Calculated properties

Q: What does HSE06 on r²SCAN geometries give for an O atom (neighbours In at 2.06 Å (which has 5 O), In at 2.07 Å (5 O), In at 2.14 Å (5 O); 1.8 Å from the defect) at an O vacancy holding one H (charge 0; as H on metal; the missing O was bonded to 4 In; nearest metals In at 1.9 Å, In at 2.0 Å, In at 2.4 Å, In at 3.8 Å and In at 3.8 Å) in amorphous In-Ga-O with In:Ga = 3:1 (remark: a learned potential made the glass; it may ionize in a larger cell; this form is never the stable one in HSE06)?
A: The s-orbital spin population in the atom's PAW sphere is 0.006 electrons and the p-orbital spin population in the atom's PAW sphere is 0.029 electrons.

Q: What does HSE06 on r²SCAN geometries give for a Ga atom (bonded to 4 O; 3.04 Å from the defect) at an O vacancy holding two H (charge +2; as one H on metal and a hydroxyl; the missing O was bonded to 2 Ga and 1 Zn; nearest metals Ga at 1.7 Å, Ga at 1.9 Å, In at 4.0 Å, Ga at 4.0 Å and Zn at 4.2 Å) in amorphous InGaZnO4 of low density (5.24 g/cm³) (remark: such values missed their lab check; a learned potential made the glass)?
A: The ⁷¹Ga quadrupole coupling constant (C_Q) is -33.0 MHz.

Task: estimate the optB88-vdW//rev-vdW-DF2 result for the decomposition of the SiF adsorbate to F and Si adatoms on molybdenum (321) (remark: not checked against measurements).
Answer: reaction energy at infinite separation of the adsorbed species -0.73 eV

Q: What does r²SCAN+SOC give for ZrNi2Si2 (zirconium nickel silicide) (I4/mmm, No. 139) (remark: not checked against measurements)?
A: The resistivity–mean free path product for transport along a, constant-λ approximation is 11.7 ×10⁻¹⁶ Ω m², the ρ₀λ product along c (constant mean free path approximation) is 7.24 ×10⁻¹⁶ Ω m² and the (ρ₀λ)_avg, average over transport directions, constant mean free path is 9.70 ×10⁻¹⁶ Ω m².

Q: What does optB88-vdW//rev-vdW-DF2 give for splitting of chemisorbed SiHCl3 into adsorbed SiHCl2 and a chlorine adatom on Si-terminated Mo3Si(110) (remark: the same calculation in rev-vdW-DF2 missed its lab check; DFT didn't follow the whole path)?
A: The ETS − EIS, with the adsorbed reactant as initial state is 0.02 eV and the ETS − E(gas-phase reactant) is -0.54 eV.

Task: estimate the HSE06-D3//r²SCAN+rVV10 result for AlCl3(ads) on diamond(111) with one C–H bond per topmost C atom (coverage 1.14 × 10¹⁴ cm⁻², molecular state) (remark: not checked against measurements; counts from the monomer, though the vapour can be largely dimers).
Answer: adsorption energy, defined as E(adsorbate/surface) − E(surface) − E(free adsorbate) -0.55 eV

Q: What does B2GP-PLYP-D3(BJ)//ωB97X-D3(BJ) give for the gas-phase dissociative ionization e⁻ + AlMe(OMe)2 → Al(OMe)2⁺ + CH3 + 2 e⁻ (remark: not checked against measurements)?
A: The thermochemical onset at 0 K is 10.26 eV.

Task: estimate the r2SCAN meta-GGA result for an O atom (bonded to 3 In and 1 Zn; 2.97 Å from the defect) at an O vacancy (charge +2; the missing O was bonded to 3 In and 2 Zn; nearest metals Zn at 2.2 Å, In at 2.4 Å, In at 2.4 Å, Zn at 2.4 Å and In at 2.6 Å) in amorphous In-Zn-O with In:Zn = 1:2 (remark: not checked against measurements; a learned potential made the glass; without the cell's charged background, about 0.2 eV higher per unit of positive charge; with the core hole its sign may differ).
Answer: O 1s binding energy shift without final-state effects, relative to the O average in the defect-free film 0.82 eV and O 1s BE shift (initial state only, same atom, defective minus pristine) 0.44 eV